crystal  symmetry  system  method  result
Be1 Mg1 S2  #122  electrons  HSE06 with spin–orbit coupling  Seebeck coefficient at 300 K (doping 1e+18 per cm³) -377 μV/K; Seebeck coefficient at 300 K (doping 1e+19 per cm³) -189 μV/K; Seebeck coefficient at 300 K (doping 1e+20 per cm³) -56 μV/K
S1 Se1 Si1  #46  holes  r²SCAN with spin–orbit coupling  highest power factor over relaxation time (300 K) 12 ×10¹⁰ W/(m K² s); highest power factor over relaxation time (600 K) 24 ×10¹⁰ W/(m K² s); highest power factor over relaxation time (900 K) 31 ×10¹⁰ W/(m K² s)
Ac2 O2 Se1  #164  -  r²SCAN  rms displacement along one axis at 0 K (Ac) 0.029 Å; rms displacement along one axis at 0 K (O) 0.060 Å; rms displacement along one axis at 0 K (Se) 0.042 Å
Ge1 Mn1 O6 Te1  #149  -  r²SCAN+U  rms displacement along one axis at 0 K (Mn) 0.045 Å; rms displacement along one axis at 0 K (Ge) 0.034 Å; rms displacement along one axis at 0 K (Te) 0.028 Å; rms displacement along one axis at 0 K (O) 0.052 Å